First-principles data

ZrSrPI (R3m) | PET-OMat-S (machine-learned potential) | B_0: 44 GPa
InAgAu₂Sb (P3m1) | r2SCAN | unit-cell edge length a: 4.312 Å | lattice constant c: 6.999 Å
In₃Hg₂Ag₃Te₂Se₆ (P1) | HISS | m_e*: 0.09 m_0
ordered In₀.₅Al₀.₅As₀.₅Sb₀.₅ (P3m1), Mg incorporated on the In sublattice (next to 1 As and 3 Sb), 1 out of 8 | HSE06 (remark: doubtful) | net spin magnetisation per cell: 0.000 μ_B | highest spin magnetic moment among all atomic sites: 0.000 μ_B
Y₂LaO₄I (P4/mmm) | HSE06 | average volume per atom: 19.1 Å^3/atom
(001) TlI₃ surface (Pnma), film thickness 14.4 Å | WC | ionization potential: 5.91 eV
AlNi₃La₂Ge₄ (P4̄m2), Ga incorporated on the Ge sublattice (site 1 of 3), doped with 25% gallium | r2SCAN | near-Fermi-level density of states (DOS, window half-width ≈ 0.4 eV): 0.443 states/eV per atom
Ga₂InAs₂Sb (Cm) | r2SCAN+D4 | m_h* (harmonic average over directions): 0.064 m_0
NiRuTi₂Sb₂ (I4̄2d) | r2SCAN+rVV10 | average volume per atom: 18.0 Å^3/atom
(112̄0) Tl₃OAt surface (P6₃/mmc), film thickness 10.8 Å | HSE06 | calculated min. direct gap: 2.135 eV
(101̄0) Ga₃PdLa₃Ge₂ surface (P6̄2m), film thickness 6.3 Å | r2SCAN | near-Fermi-level density of states (DOS, window half-width ≈ 0.2 eV): 0.375 states/eV per atom
(112̄0) Al₄Ni₂RhIr surface (R3̄m), film thickness 8.3 Å | vdW-DF2 | near-Fermi-level density of states (DOS, window half-width ≈ 0.2 eV): 0.424 states/eV per atom
InFe₇N₂ (Fm3̄m), Ga incorporated on the In sublattice, 1 out of 4 | SOGGA | near-Fermi-level density of states (DOS, window half-width ≈ 0.4 eV): 1.082 states/eV per atom | spin polarization ratio near the Fermi energy: -48.54 % | net spin magnetisation per cell: 60.48 μ_B | highest spin magnetic moment among all atomic sites: 2.991 μ_B
(110) RuPu surface (Pm3̄m), film thickness 4.7 Å | LDA (remark: doubtful) | near-Fermi-level density of states (DOS, window half-width ≈ 0.2 eV): 2.938 states/eV per atom | spin polarization ratio near the Fermi energy: 71.01 % | highest spin magnetic moment among all atomic sites: 4.372 μ_B
(110) Al₃CuCo₂ surface (P4/mmm), film thickness 6.0 Å | SOGGA (remark: doubtful) | highest spin magnetic moment among all atomic sites: 0.652 μ_B
GaAl4P2As3 (R3m), Cd substituting for Ga, 1 in 4 | PBEsol (remark: doubtful: the moment doesn't fit the electron count, so bands are partly filled on this k-mesh) | calculated width of the largest electronic gap close to E_F: 0.756 eV | calculated HOMO-LUMO energy gap ΔE_HL: 0.000 eV